{"formula": "InP", "case": "interstitial gallium diffusion, path: the lowest for long-range travel, charge +1", "xc": "r2SCAN", "remark": "this method missed its lab check", "migration volume (positive if pressure raises the barrier) [Å³]": 2.7, "slope of the migration barrier with tensile biaxial strain in the (001) plane [meV/%]": -10, "slope of the migration barrier with tensile strain under uniaxial stress along [110] (minimum over orientations) [meV/%]": -39, "slope of the migration barrier with tensile strain under uniaxial stress along [110] (maximum over orientations) [meV/%]": 28}
{"formula": "tetragonal GeO2", "case": "interstitial sulfur diffusion, path: the lowest for long-range travel along one line, charge +2", "xc": "HSE06", "remark": "a rival form or path lies close; not checked against measurements", "migration volume (positive if pressure raises the barrier) [Å³]": 1.7, "slope of the migration barrier with tensile biaxial strain in the (001) plane [meV/%]": -238, "slope of the migration barrier with tensile strain under uniaxial stress along [100] (minimum over orientations) [meV/%]": -79, "slope of the migration barrier with tensile strain under uniaxial stress along [100] (maximum over orientations) [meV/%]": -52}
{"formula": "GaP", "case": "interstitial chlorine diffusion, path: the lowest for long-range travel, charge -1", "xc": "r2SCAN", "remark": "a rival form or path lies close; not checked against measurements", "migration volume (positive if pressure raises the barrier) [Å³]": 1.3, "slope of the migration barrier with tensile biaxial strain in the (001) plane (minimum over orientations) [meV/%]": -16, "slope of the migration barrier with tensile biaxial strain in the (001) plane (maximum over orientations) [meV/%]": 6, "slope of the migration barrier with tensile strain under uniaxial stress along [110] (minimum over orientations) [meV/%]": -69, "slope of the migration barrier with tensile strain under uniaxial stress along [110] (maximum over orientations) [meV/%]": 53}
{"formula": "hcp Co", "sg": "P63/mmc, hexagonal", "case": "vacancy-mediated gold diffusion on the cobalt sublattice, path: the lowest for long-range travel", "xc": "PBEsol", "remark": "a rival form or path lies close; the same calculation in RPBE missed its lab check", "migration volume (positive if pressure raises the barrier) [Å³]": 1.7, "slope of the migration barrier with tensile biaxial strain in the (001) plane [meV/%]": -22, "slope of the migration barrier with tensile strain under uniaxial stress along [100] (minimum over orientations) [meV/%]": -45, "slope of the migration barrier with tensile strain under uniaxial stress along [100] (maximum over orientations) [meV/%]": 53}
{"formula": "Nb", "case": "vacancy-mediated tin diffusion on the niobium sublattice, path: the lowest for long-range travel", "xc": "r2SCAN", "remark": "a rival form or path lies close; an unconfirmed saddle; the same calculation in PBEsol missed its lab check", "migration volume (positive if pressure raises the barrier) [Å³]": 0.5, "slope of the migration barrier with tensile biaxial strain in the (110) plane (minimum over orientations) [meV/%]": -77, "slope of the migration barrier with tensile biaxial strain in the (110) plane (maximum over orientations) [meV/%]": 52, "slope of the migration barrier with tensile strain under uniaxial stress along [100] (minimum over orientations) [meV/%]": -23, "slope of the migration barrier with tensile strain under uniaxial stress along [100] (maximum over orientations) [meV/%]": 9}